C8H8O14P2Sn4 (P2_1/c) was studied in r2SCAN+rVV10 shifted to the HSE06 gap, where its energy at which direct absorption first reaches 1 per micrometre equals 3.74 eV, its theoretical offset of the absorption onset above the band gap equals 0.07 eV, its energy at which direct absorption first reaches 10 per micrometre equals 5.10 eV, its direct absorption coefficient at 589 nm equals 0.00 per μm and its ideal solar cell efficiency for a 0.5 μm thick absorber with direct absorption only equals 0.4 %. Within r²SCAN, SrSc2S3 (P-3m1) is found to have an imaginary dielectric function ε2 (interband only) at 0.5 eV of 9.0, an imaginary dielectric function ε2 (interband only) at 0.75 eV of 3.8, an imaginary dielectric function ε2 (interband only) at 1 eV of 40, an imaginary dielectric function ε2 (interband only) at 1.25 eV of 18, an imaginary dielectric function ε2 (interband only) at 1.5 eV of 7.4 and an imaginary dielectric function ε2 (interband only) at 2 eV of 2.0. Within r²SCAN, abhurite (Sn21O6(OH)14Cl16) is found to have a basal-plane hole effective mass of 20 mₑ and a c-axis hole mass mh,c of 15 mₑ. Within r²SCAN, the 119Sn nuclear gamma resonance (NGR) spectrum of Y2Sc2Sn2N (I4/mmm) is found to have a Sn Mössbauer isomer shift with respect to CaSnO3 or SnO2 of 1.74 mm/s, a Sn quadrupole splitting of 0.03 mm/s, a zz component of the Sn electric-field-gradient tensor in its principal axis system of -0.34 ×10²¹ V/m² and a Sn-site field-gradient asymmetry parameter of 0.00. Within r²SCAN, chromium nitride (CrN) (Immm) is found to have an a-axis hole effective mass of 0.81 mₑ, a hole effective mass along the b axis of 0.81 mₑ and a c-axis hole mass mh,c of 2.5 mₑ. Ca5SnSe6 (C2/m) was studied in r2SCAN+rVV10, where its me* at 2° from [101] equals 0.41 mₑ, its electron effective mass along the b axis equals 0.42 mₑ and its me* at 2° from [10−1] equals 0.47 mₑ. Zr6FeIn2 (P-62m) was studied in r²SCAN, where its bulk modulus B0 equals 98 GPa. Within r²SCAN, carlfriesite (CaTe3O8) is found to have a band gap Eg neglecting spin-orbit coupling (r2SCAN) of 2.92 eV. Within r²SCAN, Y2AgGa (Amm2) is found to have a net spin moment of 0.09 μB/atom. Within r²SCAN, Eu2NiPdGa4 (Amm2) is found to have an E_f of -0.62 eV per atom. Nb2CAs MAX phase was studied in r²SCAN, where its density of electronic states at εF equals 0.33 per eV per atom. Within r2SCAN+rVV10, CsLiCuBr4 (P-1) is found to have a splitting between the top valence band and the next same-spin band of 0.02 eV. The 119Sn nuclear gamma resonance (NGR) spectrum of Sn2AsSe (R-3m) was studied in r2SCAN+rVV10, where its Sn Mössbauer isomer shift with respect to CaSnO3 or SnO2 equals 3.01 mm/s, its Sn quadrupole splitting equals -0.13 mm/s, its zz component of the Sn electric-field-gradient tensor in its principal axis system equals 1.55 ×10²¹ V/m² and its Sn-site field-gradient asymmetry parameter equals 0.00. Within r²SCAN, Ta4GeB2As (P-6m2) is found to have a real part of the dielectric constant at a wavelength of 633 nm of 4.8 and an imaginary part of the dielectric constant at a wavelength of 633 nm of 20. Within r2SCAN+rVV10, rhombohedral CsGeBr3 (R3m) is found to have a Cs 5p electron count per atom (filled states) of 6.0, an occupied Cs 5p band center relative to the valence band maximum of -8.74 eV, a Ge 4s electron count per atom (filled states) of 1.9, an occupied Ge 4s band center relative to the valence band maximum of -7.23 eV, a Ge 4p electron count per atom (filled states) of 1.8 and a Br 4p electron count per atom (filled states) of 5.4. Within r²SCAN, Hf2(CN2)N2 (P-3m1) is found to have an elastic shear modulus of 32.1 GPa, an E of 90.8 GPa, a Poisson's ratio of 0.42, a theoretical density of 8.21 g/cm³, an inverse volume compressibility of 178 GPa and an elastic anisotropy index Aᵁ of 3.6.